HSE06 gives Y2Se3 [No. 167] (lattice fixed to that of Sc2Se3) a lowest Γ-point phonon frequency excluding acoustic modes (imaginary reported as negative) of -28.01 cm^-1.

PBEsol predicts that V3Ta5 [P4/mmm] has a lowest Γ-point phonon frequency excluding acoustic modes (imaginary reported as negative) of 36.73 cm^-1, a phonon-induced electrical resistivity parallel to the basal plane at 300 K of 21.72 μΩ·cm, an e-ph resistivity at 300 K (I ∥ c) of 32.76 μΩ·cm, an EPC constant λ of 1.126 and an electron mean free path at 300 K of 2.058 nm.